When Zn3PbS2Se2 in Pmm2 is calculated with HSE12s, the mean atomic volume is 24.8 Å3/atom.
We ran PBE+U on FeNbO4 in P-1 and found that its magnetic moment per atom is 0.00 Bohr magnetons per atom.